DFT results

DFT (PBEsol) run on β-Si3N4(0001) with 6.0 NH2 and 6.0 NH per nm², band of the wag of CH2 bonded to two C (one mode per cell) at the reacting site after the step N-H* + Si(nPr)Cl3 → N-Si(nPr)Cl2* + HCl, 1.5 nm² cell (remark: not checked against measurements; the product may have lower forms) finished: infrared intensity (per cell, field normal to the surface) = 1.2 km/mol
rev-vdW-DF2 run on the reaction H2O* → OH* + H* on Si-terminated tetragonal MoSi2(112) precovered with 7.3 O per nm², 1.24 nm² cell (remark: this method missed its lab check on clean surfaces' barriers; the layer has a lower arrangement that the search missed; the barrier may be too high, as the path starts above the reactants' lowest state; the surface itself rearranges; counts from the reactant's rearranged layer; the top may be too high, as its layer is in a higher form than the reactant's; may include a further rebuilding of the surface) finished: energy of the transition state less that on the clean surface, both relative to the gas = 0.18 eV
scalar-relativistic Hartree-Fock run on system of two uncharged La atoms in free space, collision: head-on, energy: CM frame, electronic state: lowest found (remark: not checked against measurements) finished: distance of closest approach (at 1 eV) = 2.459 Å, distance of closest approach (at 3 eV) = 2.271 Å, distance of closest approach (at 10 eV) = 1.987 Å, distance of closest approach (at 30 eV) = 1.699 Å, distance of closest approach (at 100 eV) = 1.369 Å, distance of closest approach (at 300 eV) = 1.042 Å
r²SCAN+rVV10 run on single Ru adatom on a pseudomorphic two-layer Au film on Ru(0001) (remark: the adatom is metastable, as it's lower once it enters or rearranges the surface; the added element's arrangement is assumed) finished: distance to the nearest Au atom (at its lowest site) = 2.51 Å, height above the clean surface's outermost atom (at its lowest site) = 1.84 Å, Bader charge (at its lowest site) = 0.51 e, magnitude of its Hirshfeld spin moment (at its lowest site) = 2.60 μB
DD-RSH-CAM run on B3 AlP, B_i center (remark: a lower state may be missing; a charge may not be stable; this method missed its lab check) finished: transition level above valence band (+3/+2) = 0.63 eV, transition level below conduction band (+3/+2) = 1.86 eV, transition level above valence band (+2/+1) = 0.70 eV, transition level below conduction band (+2/+1) = 1.79 eV
RPBE//rev-vdW-DF2 run on reaction hfac* + O* → CF3C(O)CC(CF3)O* + OH* on Rh(211), hfac: hexafluoroacetylacetonate (remark: not checked against measurements) finished: reaction energy (each species adsorbed separately) = 0.42 eV
harmonic transition-state theory on optB88-vdW//rev-vdW-DF2 run on decomposition of adsorbed SiHN(C(CH3)(NCH3))(CH3) to adsorbed SiN(C(CH3)(NCH3))(CH3) and adsorbed H over the Ru/Si-terminated (110) surface of RuSi in the CsCl structure (remark: the same calculation in rev-vdW-DF2 missed its lab check on barriers) finished: log10 of the forward rate constant in s⁻¹ (200 °C) = -3.3, log10 of the forward rate constant in s⁻¹ (300 °C) = -0.8, log10 of the forward rate constant in s⁻¹ (400 °C) = 1.1, log10 of the backward rate constant in s⁻¹ (300 °C, per site at unit coverages) = 2.1
RPBE on r²SCAN geometries run on Ti5Si3 (P6_3/mcm), Zn_Si center (remark: not checked against measurements) finished: solution energy (against bulk Zn and bulk Si) = 1.80 eV
r²SCAN+rVV10 run on Ti(0001) with its terrace covered by 0.8 F per nm², etch step *TiF2 + *F → TiF3(g) (the Ti is an adatom, and takes F from the terrace), periodic surface cell, 1.19 nm² in area (remark: r2SCAN+rVV10's magnetism here may be an artefact; the open-shell product is less sure) finished: zero-point correction to the reaction energy (to the separated products) = -0.05 eV
r²SCAN ΔSCF on r²SCAN+rVV10 geometries run on clean (110) surface of NiAl, C atom (bonded to 2 O and C, and to Ni of the surface) of intact adsorbed CF3COOH, surface coverage 1.08 nm⁻² (remark: its lab check passed, but had no case like this) finished: core-level C 1s binding energy (from the Fermi level, calibrated to one measured line) = 286.67 eV
rev-vdW-DF2 run on MoCl on the Si-terminated (110) surface of Mo3Si finished: shortest bond from adsorbate Mo to surface Mo = 2.44 Å, shortest bond from adsorbate Mo to surface Si = 2.54 Å, Mo-Cl bond length within the adsorbate = 2.29 Å
LAK on r²SCAN geometries run on amorphous multicomponent oxide with In, Ga and Zn cations in a mole ratio of 2:3:1, Ga atom (bonded to 5 O; 3.50 Å from the defect) at an O vacancy (charge +2; the missing O was bonded to 2 Ga and 1 Zn; nearest metals Zn at 1.6 Å, Ga at 2.4 Å, Ga at 2.7 Å, Zn at 3.5 Å and Ga at 3.5 Å) (remark: such values missed their lab check; a learned potential made the glass) finished: quadrupole coupling C_Q of ⁷¹Ga = -20.9 MHz
r²SCAN on HSE06 geometries run on wurtzite ZnO (P6_3mc), Si_Zn–V_Zn, charge +1, spin 1/2, about C1 symmetry, nucleus: O with 3 Zn at 2.00 to 2.01 Å, with the most spin finished: quadrupole coupling eQVzz/h of ¹⁷O = -7.09 MHz, net spin on the atom (in its Voronoi cell) = 0.579 electrons
rev-vdW-DF2 with HSE06 band edges run on GaInZnO4 (R3m), Ag_In center, Δμ_i = 0 for all elements, relative to the elemental phases (remark: not checked against measurements) finished: formation energy with Fermi level in mid gap = 4.71 eV, most stable charge with Fermi level in mid gap = 0.00 e
r²SCAN-D4/SMD//B3LYP-D4 run on silicon nitride wet-etch step in which water, aided by H2SO4, cleaves the Si-N bond of the model cluster Si(NH2)3-N(SiH3)2 in aqueous solution, 3 additional explicit water molecules, 1 M preassociated etchant, associative pathway (remark: this method missed its lab check; in ωB97M-V/SMD it lies below a neighboring minimum, so is no barrier from that side) finished: Gibbs energy of the second transition state relative to the separated reactants (H transfer, 25 °C) = -52.2 kJ/mol
ωB97X-D3(BJ) run on exit-channel complex of the gas-phase RhCl3 + Zn(C2H5)2 → Rh(C2H5)Cl2 + Zn(C2H5)Cl ligand exchange, singlet state finished: total Hirshfeld charge on the first reactant's atoms = -0.38 e
CCSD(T)//ωB97X-D3(BJ) run on the gas-phase dissociative ionization e⁻ + CH2OMe → HCHO⁺ + CH3 + 2 e⁻, parent molecule: methoxymethyl radical (remark: not checked against measurements) finished: thermochemical threshold energy at 0 K = 11.14 eV
ωB97X-D3(BJ) run on gaseous Sc(NCO)3, name: tris(isocyanato)scandium finished: Sc-N distance (center to ligand) = 1.981 Å, N-Sc-N angle = 120 degrees
ωB97M-V//ωB97X-D3(BJ) run on reaction Ta(OH)3(g) + e⁻ → Ta(OH)2⁺(g) + OH(g) + 2e⁻ (remark: not checked against measurements; a ground state's spin is unsure) finished: thermochemical threshold energy at 0 K = 12.31 eV
ωB97M-V//ωB97X-D3(BJ) run on vapor-phase conversion of NbF5 to Nb(N(CH3)2)F4 by protonolysis with HN(CH3)2 (byproduct HF) finished: Eckart tunneling factor at the highest transition state (100 °C) = 1, Eckart tunneling factor at the highest transition state (200 °C) = 1, Eckart tunneling factor at the highest transition state (300 °C) = 1, Eckart tunneling factor at the highest transition state (400 °C) = 1
r2SCAN meta-GGA run on sulfur in the core of the Σ = 19 (116)[1-10] symmetric tilt CSL boundary in bcc molybdenum, areal solute density 1.63 atoms/nm² (remark: this method missed its lab check) finished: segregation energy from its most stable site in bulk Mo (negative if bound) (most stable site) = -3.31 eV
ωB97M-V//r²SCAN+rVV10 run on HCl adsorbed on bare GaAs(110), coverage 0.74 per nm², reacted: split into Cl (on Ga) and H (on As), 1 Cl-H bond opened (remark: the same calculation in r2SCAN+rVV10 missed its lab check; other products may be lower) finished: reactive adsorption energy from the gas (negative if exothermic) = -1.07 eV
r²SCAN + SOC run on Os (P6_3/mmc) (remark: not checked against measurements) finished: electron-phonon coupling constant λ = 0.433, transport electron-phonon coupling constant λ_tr (along a) = 0.510, transport electron-phonon coupling constant λ_tr (along c) = 0.472, logarithmic average phonon energy ω_log = 19.8 meV [experimental value: electron–phonon coupling constant 0.39 (by McMillan's formula, from Tc and Debye temperature, mu* = 0.13)]
r²SCAN+rVV10 run on silicon-rich a-SiN:H ([H] = 13 at.%, cell composition Si52N56H16), reaction Si-N + NH3 → Si-NH2 + H-N of one molecule with one Si-N bond, one site selected as typical, initial bond length 1.71 Å, attacked Si linked to 1 H and 3 N, leaving-group N to 3 Si at 115° and 118° to the bond being broken (remark: this method missed its lab check on reaction energies; the glass is a bond-switching model; other bonds change too; the attacked bond doesn't fully break; includes a lasting rearrangement of the glass) finished: reaction energy (from the free gas and the empty glass, negative if favourable) = 1.55 eV